* K2NiF4-type Sr$_{2}$VO$_{4}$, K$_{\mathrm{V}}$ center, sublattice concentration 1/5: HSE06 net μ$_{spin}$ per cell 1 μB, maximum local spin moment 0.648 μB